{"formula": "P1 Sr1", "sg": "C2/m, no. 12", "xc": "AM05", "DOS near E_F (about ±0.4 eV) [states/eV per atom]": 0.638}
{"formula": "Ag4 Pd2 Pt3", "sg": "Fmm2, no. 42", "xc": "DFT-LDA", "DOS near E_F (about ±0.4 eV) [states/eV per atom]": 0.809}